First-principles data

Task: estimate the PBEsol result for the Zr5Fe4Rh (110) surface (No. 123) (8.9 Å thick film).
Answer: E_surf 2.05 J/m²

Task: estimate the LDA result for the CaIrB (100) surface (No. 12) (10.5 Å thick film) (remark: doubtful: it includes the strain energy of another functional's geometry).
Answer: E_surf 2.22 J/m²

Q: What does r²SCAN give for the (10-10) surface of Sc3RhCu2 (P-3m1) (3.9 Å film)?
A: The E_surf is 1.59 J/m².

Task: estimate the PBEsol result for the VCo3 (111) surface (No. 221) (8.0 Å thick film) (remark: doubtful).
Answer: E_surf 3.02 J/m²

Task: estimate the LDA result for the Sr5SnSe6 (010) surface (No. 12) (13.1 Å thick film) (remark: doubtful: it includes the strain energy of another functional's geometry).
Answer: E_surf 0.88 J/m²

Q: What does PBEsol give for the PuPt (001) surface (No. 63) (8.5 Å thick film)?
A: The E_surf is 1.42 J/m².

Q: What does PET-OMAD-S (machine-learned potential) give for the Zr2Nb2C3 (001) surface (No. 12) (16.0 Å thick film)?
A: The E_surf is 2.11 J/m².

Q: What does r2SCAN+rVV10 give for the (001) surface of Bi2SSe2 (Pnma) (17.3 Å film)?
A: The E_surf is 0.43 J/m².

Q: What does r2SCAN+SOC give for the (101) surface of Ti2Te (I4/mmm) (13.0 Å film) (remark: doubtful: it includes the strain energy of another functional's geometry)?
A: The E_surf is 1.68 J/m².

Task: estimate the MACE-MPA-0 (machine-learned potential) result for the Sc4SiTe3 (100) surface (No. 139) (11.4 Å thick film).
Answer: E_surf 0.38 J/m²

Task: estimate the PBEsol result for the Hf2TiNbN4 (100) surface (No. 119) (6.6 Å thick film).
Answer: E_surf 1.59 J/m²

Task: estimate the WC result for the Rh3Sn (111) surface (No. 221) (11.3 Å thick film) (remark: doubtful: it includes the strain energy of another functional's geometry).
Answer: E_surf 1.54 J/m²

Q: What does vdW-DF-cx give for the Ti3ZnAl (010) surface (No. 63) (10.3 Å thick film) (remark: doubtful: it includes the strain energy of another functional's geometry)?
A: The E_surf is 2.62 J/m².

Task: estimate the PBEsol result for the CdHfF6 (001) surface (No. 225) (12.6 Å thick film).
Answer: E_surf 0.30 J/m²

Q: What does HSEsol give for the AgCuIn2Bi2 (110) surface (No. 22) (4.8 Å thick film) (remark: doubtful: it includes the strain energy of another functional's geometry)?
A: The E_surf is 0.45 J/m².

Q: What does SevenNet-0 (machine-learned potential) give for the CaMg5Ga2 (100) surface (No. 71) (10.1 Å thick film)?
A: The E_surf is 0.65 J/m².

Task: estimate the rev-vdW-DF2 result for the LiSnBr3 (11-20) surface (No. 161) (3.6 Å thick film) (remark: doubtful: it includes the strain energy of another functional's geometry).
Answer: E_surf 0.22 J/m²

Task: estimate the r²SCAN result for the (11-20) surface of RuPt2Au (R-3m) (4.1 Å film).
Answer: E_surf 2.02 J/m²

Task: estimate the r2SCAN+D3(BJ)-ATM+SOC result for the BaZn3Ga (100) surface (No. 107) (9.0 Å thick film).
Answer: E_surf 0.92 J/m²

Q: What does r²SCAN give for the LaPt2Ge (110) surface (No. 62) (7.7 Å thick film)?
A: The E_surf is 1.09 J/m².

Task: estimate the PBEsol result for the (110) surface of MgTaPt2 (P4/mmm) (12.1 Å film).
Answer: E_surf 2.16 J/m²

Task: estimate the PBEsol result for the (010) surface of Al5PAsSb3 (Imm2) (4.2 Å film).
Answer: E_surf 0.59 J/m²

Q: What does r²SCAN give for the γ-TeO2 (100) surface (6.4 Å thick film)?
A: The E_surf is 0.55 J/m².

Q: What does HSE12s give for the BeCdSe2 (100) surface (No. 33) (13.5 Å thick film) (remark: doubtful: it includes the strain energy of another functional's geometry)?
A: The E_surf is 0.35 J/m².

Task: estimate the r²SCAN result for the ScZr2Bi (001) surface (No. 63) (8.5 Å thick film).
Answer: E_surf 1.42 J/m²

Task: estimate the HSE06 result for the Ti3GaO (110) surface (No. 63) (5.9 Å thick film) (remark: doubtful: it includes the strain energy of another functional's geometry).
Answer: E_surf 2.06 J/m²

Q: What does r2SCAN+rVV10 give for the RuRh2NiAl4 (110) surface (No. 99) (4.2 Å thick film)?
A: The E_surf is 2.48 J/m².

Q: What does r²SCAN give for the (001) surface of Nb2Co7 (C2/m) (17.5 Å film) (remark: doubtful)?
A: The E_surf is 2.57 J/m².

Q: What does r2SCAN+SOC give for the Sc2BiS (11-20) surface (No. 166) (7.6 Å thick film)?
A: The E_surf is 0.89 J/m².

Task: estimate the PBEsol result for the RuRh3 (100) surface (No. 139) (7.5 Å thick film).
Answer: E_surf 3.04 J/m²

Task: estimate the BLYP result for the K2AgCoH6 (11-20) surface (No. 164) (11.2 Å thick film) (remark: doubtful: it includes the strain energy of another functional's geometry).
Answer: E_surf 0.25 J/m²

Task: estimate the r²SCAN result for the Zr3Ta2AlC2 (11-20) surface (No. 156) (4.7 Å thick film).
Answer: E_surf 2.35 J/m²